Calculated properties

Crystal, Space group, Case, Functional, Remark, Result
In4Al2PN5, "P3m1, trigonal", -, PBEsol, -, volume 15.1 Å³/atom
CaMgZnAl, "F-43m, cubic", at 1.5 GPa, LAK, -, volume 20.8 Å³/atom
Sc8Zr2ZnHg, "I4/mmm, tetragonal", -, vdW-DF-cx, doubtful: it includes the strain energy of another functional's geometry, formation energy -0.11 eV/atom
TaNb3Sn2, "Amm2, orthorhombic", -, PET-OMat-S (machine-learned potential), -, formation energy -0.11 eV/atom
Al2CS, P-4m2, -, PBEsol, without LO-TO splitting, highest zone-center phonon frequency 713 cm-1
AlGeSb, "P-3m1, trigonal", -, HSE06, -, formation energy -0.04 eV/atom
ScZr3, "P-6m2, hexagonal", -, PET-OMat-S (machine-learned potential), -, elastic constant C44 34.49 GPa; Poisson's ratio (Hill average) 0.282; longitudinal speed of sound in a polycrystal 4.863 km/s; transverse speed of sound in a polycrystal 2.679 km/s; elastic Debye temperature 309.9 K
Ga2AlAs3, "P3m1, trigonal", cell parameters taken from Ga2AlP3, HSE06, -, calculated band gap 1.85 eV
Zr2NiZn, "P4/mmm, tetragonal", -, mBEEF, -, volume 17.3 Å³/atom
Cu2STe, "P-4m2, tetragonal", +2.4% biaxial strain parallel to (100), r2SCAN, -, lattice constant c 5.823 Å; density 5.672 g/cm³; mean distance to the nearest neighbour 2.322 Å; shortest distance from S to its first shell of neighbours 2.241 Å; longest distance from S to its first shell of neighbours 2.241 Å; strain normal to the (100) plane -3.058 %
MgCdPbZnSe4, "I-4, tetragonal", -1% [110] uniaxial strain, HSE12s, -, calculated band gap 1.90 eV
MgAl2SnO6, "P-3m1, trigonal", -, rVV10, without LO-TO splitting, highest zone-center phonon frequency 896 cm-1